Simulation summary

amorphous InGaZnO4, O atom (bonded to 1 In and 2 Ga; 2.86 Å from the defect) at an O vacancy holding one H (charge -1; as H on metal; the missing O was bonded to 1 In and 2 Ga; nearest metals Ga at 1.5 Å, Zn at 1.6 Å, Zn at 2.3 Å, Ga at 2.5 Å and Ga at 3.0 Å) by LAK on r2SCAN geometries (remark: such values missed their lab check; a learned potential made the glass; metals trap two of the electrons, and in HSE06 such forms are almost never as stable as charge +1) => ¹⁷O quadrupole coupling constant (C_Q) 5.81 MHz